* gas-phase reaction Sc(OH)3 → Sc(OH)2 + OH: ωB97M(2)//PBE0-D3(BJ) (remark: not checked against measurements) bond dissociation energy at 298 K (as an enthalpy) 522.3 kJ/mol
* InGaZnO4 [P2/m], Al on Ga's site next to Al on Zn's site, Ga and Zn ordered in rows, charge +1, atom: Al with 5 O at 1.79 to 2.22 Å, part of the defect: HSE06 ΔSCF on r2SCAN geometries (remark: such values missed their lab check, which had only other elements) Al 2p core-level shift with respect to Al_Ga in the 0 charge state 0.64 eV
* dihafnium silicide [No. 140], 0.2 at.% excess Hf: PBEsol + transition-state theory with r2SCAN vibrations (remark: the same calculation in r2SCAN missed its lab check on diffusion in compounds; a lower path may exist) in-plane (basal) diffusion activation energy Q at 300 °C for net transport of entire formula units (not tracer diffusion) 6.12 eV, common logarithm of the basal-plane net-transport diffusivity (not the tracer value) of whole formula units in cm²/s at 100 °C -83.2, common logarithm of the basal-plane net-transport diffusivity (not the tracer value) of whole formula units in cm²/s at 300 °C -54.3, common logarithm of the basal-plane net-transport diffusivity (not the tracer value) of whole formula units in cm²/s at 400 °C -46.3
* an isolated pair of neutral Cd and Sn atoms, lowest electronic state found, classical scattering by the repulsive part of the potential, by centre-of-mass energy: scalar-relativistic MP2 (remark: not checked against measurements) momentum-transfer cross section at 100 eV 5.42 Å², momentum-transfer cross section at 300 eV 3.57 Å²
* cyclo[C(CH2CH3)(SiI3)CHCHCHCH] adsorbed on Ni/Si-terminated NiSi(111): rev-vdW-DF2 (remark: this method missed its lab check on binding energies) harmonic free energy of adsorption at 10 Pa and 200 °C -0.21 eV, harmonic free energy of adsorption at 10 Pa and 300 °C 0.14 eV, harmonic free energy of adsorption at 10 Pa and 400 °C 0.49 eV
* MoOF3(a) → MoF3(a) + O(a) on the Mo(110) facet: r2SCAN+rVV10//rev-vdW-DF2 (remark: the same calculation in rev-vdW-DF2 missed its lab check; the saddle has no imaginary mode on a rigid slab; an earlier saddle may be higher) forward activation barrier from the adsorbed reactant 0.34 eV
* a-InGaZnO (In:Ga:Zn = 2:1:2), O atom (bonded to 3 In and 1 Zn; 2.83 Å from the defect) at an O vacancy (charge 0; the missing O was bonded to 2 In and 2 Zn; nearest metals Zn at 1.8 Å, In at 1.9 Å, Zn at 2.2 Å, In at 2.5 Å and In at 2.9 Å): LAK on r2SCAN geometries (remark: such values missed their lab check; a learned potential made the glass; it may ionize in a larger cell) ¹⁷O QCC (C_Q) -1.54 MHz
* hydroxylated monoclinic ZrO2(-111) surface (4.5 bridging OH/nm²), Hf atom (in C6H18HfN3; bonded to 3 N, and to 2 O of the surface) of the adsorbed product of the step O-H* + Hf(NMe2)4 → O-Hf(NMe2)3* + HNMe2, coverage 0.75 per nm²: r2SCAN+rVV10 (remark: the product may have lower forms) d_min(Hf–N) 2.07 angstrom, d_max(Hf–N) 2.18 angstrom, smallest r(Hf–O) to a substrate atom 1.90 angstrom, Hf-O bond length to surface (max) 2.18 angstrom, height z (z = 0 at the top heavy atom of the adsorbate-free surface) 1.2 angstrom